Simulation summary

We ran r²SCAN+rVV10 on LiZnPSe4 [I-4] and found that its nearest-neighbour P–Se distance is 2.22 angstrom, its nearest-neighbour Zn–Se distance is 2.44 angstrom and its nearest-neighbour Li–Se distance is 2.53 angstrom. When Hf8Sn [I4/mmm] is calculated with r²SCAN, the d_NN(Hf–Hf) is 3.09 angstrom and the nearest-neighbour Hf–Sn distance is 3.15 angstrom. We ran r²SCAN+rVV10 on C5H4N2O5Pb [P21/c] and found that its nearest-neighbour O–H distance is 0.98 angstrom, its nearest-neighbour N–H distance is 1.03 angstrom, its nearest-neighbour C–H distance is 1.09 angstrom, its nearest-neighbour C–O distance is 1.25 angstrom, its nearest-neighbour C–N distance is 1.33 angstrom and its d_NN(C–C) is 1.39 angstrom. We ran r²SCAN on La2Au4InSn3 [P-4m2] and found that its nearest-neighbour Au–Sn distance is 2.64 angstrom, its nearest-neighbour Au–In distance is 2.78 angstrom and its nearest-neighbour La–Sn distance is 3.48 angstrom. When NbWCr2 [Fm-3m] is calculated with r²SCAN, the nearest-neighbour Nb–Cr distance is 2.64 angstrom and the nearest-neighbour W–Cr distance is 2.64 angstrom. When Na2IrCuH6 [P-3m1] is calculated with r²SCAN, the nearest-neighbour Ir–H distance is 1.68 angstrom, the nearest-neighbour Cu–H distance is 1.97 angstrom and the nearest-neighbour Na–H distance is 2.50 angstrom. We ran r²SCAN+U on LiNiInF6 [P42nm] and found that its nearest-neighbour Ni–F distance is 2.00 angstrom, its nearest-neighbour Li–F distance is 2.02 angstrom and its nearest-neighbour In–F distance is 2.08 angstrom. We ran r²SCAN on MgSeO4 [Cmce] and found that its nearest-neighbour Se–O distance is 1.62 angstrom and its nearest-neighbour Mg–O distance is 2.06 angstrom. We ran r²SCAN on Mg2AuAl [P63/mmc] and found that its nearest-neighbour Au–Al distance is 2.59 angstrom and its nearest-neighbour Mg–Au distance is 2.82 angstrom. We ran r²SCAN on V3Ir5 [Amm2] and found that its nearest-neighbour V–Ir distance is 2.63 angstrom and its d_NN(Ir–Ir) is 2.66 angstrom. We ran r²SCAN on PdSn3 [Cmcm] and found that its nearest-neighbour Pd–Sn distance is 2.85 angstrom. When C2H6AlF4N5 [Fdd2] is calculated with r²SCAN+rVV10, the nearest-neighbour N–H distance is 1.01 angstrom, the nearest-neighbour C–N distance is 1.32 angstrom, the nearest-neighbour H–F distance is 1.58 angstrom and the nearest-neighbour Al–F distance is 1.73 angstrom.